Calculated properties

formula & case & method & remark & quadrupole interaction constant C_Q of the ⁷¹Ga nucleus [MHz] \\
\hline
am-InGaZnO4 & Ga atom (bonded to 5 O; 3.92 Å from the defect) at an O vacancy holding one H (charge -1; as H on metal; the missing O was bonded to 2 Ga and 1 Zn; nearest metals Ga at 1.6 Å, Zn at 1.6 Å, Ga at 1.9 Å, Zn at 3.6 Å and Ga at 3.8 Å) & LAK on r2SCAN geometries & such values missed their lab check; a learned potential made the glass; metals trap two of the electrons, and in HSE06 such forms are almost never as stable as charge +1; includes a lasting rearrangement of the glass & -16.3 \\